Computed values

DFT-PBEsol predicts that AlCuZr₂ (#139) has a V/N of 18 Å³/atom.